Computed values

Ni$_2$Fe$_2$O$_3$(SeO$_3$)$_2$ [P321] | r2SCAN+U+rVV10 | B$_0$: 62 GPa
V-Pd-Cu compound VPd$_2$Cu [Pmmm] | r2SCAN | B$_0$: 172 GPa